When Sr$_4$SbNbS$_8$ (C2/m) (using the Ba$_4$SbNbS$_8$ cell parameters) is calculated with r²SCAN (remark: doubtful: the average over energy may be far from the value at the Fermi level itself, and can even change the other way), the mean density of states in a window of roughly ±0.4 eV centred on E$_F$ is 0.164 states/eV per atom.
We ran WC on BiO2 (Fm-3m) and found that its mean density of states in a window of roughly ±0.4 eV centred on E$_F$ is 0.567 states/eV per atom.
When TiTa$_2$MoAl$_8$ (Imm2) is calculated with GGA-PBEsol, the mean density of states in a window of roughly ±0.4 eV centred on E$_F$ is 0.521 states/eV per atom.
We ran LDA on Hf$_7$ZrC$_8$ (C2/m) (2.5 GPa) and found that its mean density of states in a window of roughly ±0.4 eV centred on E$_F$ is 0.141 states/eV per atom.
When TaNbMoP$_3$ (Amm2) (uniaxial strain ∥ [100]: -2%) is calculated with GGA-PBEsol, the mean density of states in a window of roughly ±0.4 eV centred on E$_F$ is 0.343 states/eV per atom, the energy relative to the unstrained structure is 5.728 meV/atom and the uniaxial stress σ (positive in tension) is -6.287 GPa.
When dimolybdenum carbide (Pbcn) (+1% equibiaxial strain in (001)) is calculated with r²SCAN, the mean density of states in a window of roughly ±0.4 eV centred on E$_F$ is 0.562 states/eV per atom, the energy relative to the unstrained structure is 4.299 meV/atom and the average in-plane stress (σ$_{xx}$ + σ$_{yy}$)/2 (tensile > 0) is 5.313 GPa.
We ran PBE+D3(BJ) on NbMo$_3$S$_6$Se$_2$ (P3m1) and found that its mean density of states in a window of roughly ±0.4 eV centred on E$_F$ is 0.198 states/eV per atom.
When Ti7CN6 (R-3m) (+2.4% uniaxial strain along [0001]) is calculated with GGA-PBE, the mean density of states in a window of roughly ±0.4 eV centred on E$_F$ is 0.410 states/eV per atom, the energy relative to the unstrained structure is 6.914 meV/atom and the uniaxial stress σ (positive in tension) is 9.763 GPa.
We ran WC on Ti$_2$Ni (Fd$\bar{3}$m) (remark: doubtful: the average over energy may be far from the value at the Fermi level itself, and can even change the other way) and found that its mean density of states in a window of roughly ±0.4 eV centred on E$_F$ is 1.467 states/eV per atom.
When Fe2CoNi (P4/mmm) is calculated with r²SCAN, the mean density of states in a window of roughly ±0.4 eV centred on E$_F$ is 0.715 states/eV per atom, the near-E$_F$ spin polarization is -64.66 % and the largest local spin magnetic moment μ$_{spin}$ is 3.194 Bohr magnetons.
When tetragonal pentamolybdenum trisilicide (I4/mcm) is calculated with AM05, the mean density of states in a window of roughly ±0.4 eV centred on E$_F$ is 0.619 states/eV per atom.
When Cd$_3$MnO$_4$ (Pm$\bar{3}$m) (uniaxial strain ∥ [001]: -3%) is calculated with GGA-PBEsol, the mean density of states in a window of roughly ±0.4 eV centred on E$_F$ is 0.069 states/eV per atom, the largest local spin magnetic moment μ$_{spin}$ is 4.387 Bohr magnetons, the energy relative to the unstrained structure is 5.026 meV/atom and the uniaxial stress σ (positive in tension) is -4.484 GPa.
When Mn2PCl (Cm) is calculated with GGA-PBEsol, the mean density of states in a window of roughly ±0.4 eV centred on E$_F$ is 0.659 states/eV per atom and the largest local spin magnetic moment μ$_{spin}$ is 3.182 Bohr magnetons.
We ran AM05 on ZrWN$_2$ (P$\bar{6}$) (-0.5% equibiaxial strain in (10$\bar{1}$0)) and found that its mean density of states in a window of roughly ±0.4 eV centred on E$_F$ is 0.154 states/eV per atom, its energy relative to the unstrained structure is 1.036 meV/atom and its average in-plane stress (σ$_{xx}$ + σ$_{yy}$)/2 (tensile > 0) is -2.991 GPa.
When ReS8W3 (P-6m2, no. 187) (at 1.5 gigapascals) is calculated with rev-vdW-DF2, the mean density of states in a window of roughly ±0.4 eV centred on E$_F$ is 0.244 states/eV per atom.
We ran r²SCAN on Ti$_3$CN$_2$ (C2/m) and found that its mean density of states in a window of roughly ±0.4 eV centred on E$_F$ is 0.337 states/eV per atom.
When Ba$_3$Ag$_2$ (R$\bar{3}$) (uniaxial strain ∥ [11$\bar{2}$0]: -2%) is calculated with PW91, the mean density of states in a window of roughly ±0.4 eV centred on E$_F$ is 0.846 states/eV per atom.
We ran GGA-PBEsol on OsSe2 (Pa-3) (-1.2% biaxial strain in the (001) plane) and found that its mean density of states in a window of roughly ±0.4 eV centred on E$_F$ is 0.080 states/eV per atom, its energy relative to the unstrained structure is 7.056 meV/atom and its average in-plane stress (σ$_{xx}$ + σ$_{yy}$)/2 (tensile > 0) is -5.455 GPa.
We ran GGA-PBE on NbVO$_4$ (Pmn2$_1$) (uniaxial strain ∥ [010]: +1.5%) and found that its mean density of states in a window of roughly ±0.4 eV centred on E$_F$ is 0.433 states/eV per atom, its near-E$_F$ spin polarization is 68.88 % and its largest local spin magnetic moment μ$_{spin}$ is 1.663 Bohr magnetons.
We ran GGA-PBEsol on Ti$_4$GeSi$_7$ (C2) (uniaxial strain ∥ [010]: -3.6%) and found that its mean density of states in a window of roughly ±0.4 eV centred on E$_F$ is 0.352 states/eV per atom, its energy relative to the unstrained structure is 20.69 meV/atom and its uniaxial stress σ (positive in tension) is -13.58 GPa.
We ran GGA-PBE on Hf$_3$CoNiSi$_3$ (Amm2) (-0.8% equibiaxial strain in (001)) and found that its mean density of states in a window of roughly ±0.4 eV centred on E$_F$ is 0.588 states/eV per atom, its energy relative to the unstrained structure is 1.749 meV/atom and its average in-plane stress (σ$_{xx}$ + σ$_{yy}$)/2 (tensile > 0) is -2.364 GPa.
We ran GGA-PBEsol on V$_3$CrO$_8$ (Cmmm) ((001) plane strained biaxially by +1.5%, remaining dimensions unchanged) and found that its mean density of states in a window of roughly ±0.4 eV centred on E$_F$ is 0.465 states/eV per atom, its near-E$_F$ spin polarization is 67.47 %, its largest local spin magnetic moment μ$_{spin}$ is 2.041 Bohr magnetons, its energy relative to the unstrained structure is 6.922 meV/atom and its average in-plane stress (σ$_{xx}$ + σ$_{yy}$)/2 (tensile > 0) is 7.414 GPa.
When HfZrN2 (P4mm) (+2% biaxial strain in the (001) plane) is calculated with GGA-PBEsol (remark: doubtful), the mean density of states in a window of roughly ±0.4 eV centred on E$_F$ is 0.318 states/eV per atom and the energy relative to the unstrained structure is 17.38 meV/atom.
When NbW$_3$S$_3$Se$_5$ (Pm) ((001) plane strained biaxially by +3.6%, remaining dimensions unchanged) is calculated with GFN1-xTB (tight binding), the mean density of states in a window of roughly ±0.4 eV centred on E$_F$ is 0.303 states/eV per atom, the energy relative to the unstrained structure is 26.40 meV/atom and the average in-plane stress (σ$_{xx}$ + σ$_{yy}$)/2 (tensile > 0) is 6.034 GPa.
We ran GGA-PBE on EuSrO$_2$ (P2/m) (uniaxial strain ∥ [001]: +3.6%, transverse dimensions constant) and found that its mean density of states in a window of roughly ±0.4 eV centred on E$_F$ is 0.540 states/eV per atom, its near-E$_F$ spin polarization is 81.99 %, its largest local spin magnetic moment μ$_{spin}$ is 6.612 Bohr magnetons, its energy relative to the unstrained structure is 10.73 meV/atom and its uniaxial stress σ (positive in tension) is 5.626 GPa.
When LaRu$_3$Si$_2$ (P6/mmm) (P63/m symmetry prior to optimization) is calculated with PW91, the mean density of states in a window of roughly ±0.4 eV centred on E$_F$ is 0.859 states/eV per atom.
When Ta5MoC6 (Cmmm) is calculated with PW91, the mean density of states in a window of roughly ±0.4 eV centred on E$_F$ is 0.370 states/eV per atom.
We ran r²SCAN on rhombohedral B$_{13}$N$_2$ (16 GPa) and found that its mean density of states in a window of roughly ±0.4 eV centred on E$_F$ is 0.171 states/eV per atom.
When HfMoSi (Pnma) (+2.25% shear deformation between [010] and [001]) is calculated with WC, the mean density of states in a window of roughly ±0.4 eV centred on E$_F$ is 0.431 states/eV per atom.
When Hf$_6$CN$_5$ (C2/m) is calculated with GGA-PBE, the mean density of states in a window of roughly ±0.4 eV centred on E$_F$ is 0.267 states/eV per atom.
We ran revPBE on GeTaCSn (P3m1) (4 GPa) and found that its mean density of states in a window of roughly ±0.4 eV centred on E$_F$ is 0.457 states/eV per atom.
When manganese disulfide (Pa$\bar{3}$) (spin-polarized, FM) is calculated with GGA-PBEsol (remark: doubtful: the average over energy may be far from the value at the Fermi level itself, and can even change the other way), the mean density of states in a window of roughly ±0.4 eV centred on E$_F$ is 0.636 states/eV per atom.